Calculated properties

Within revTPSS, La on the Zr site in ordered Hf0.25Zr0.5Ti0.25O2 (space group P-42m, tetragonal) (on 1 of 4 sublattice sites) is found to have a net spin magnetization integrated over the cell of 1 μ_B and a maximum site-projected spin moment of 0.115 μ_B.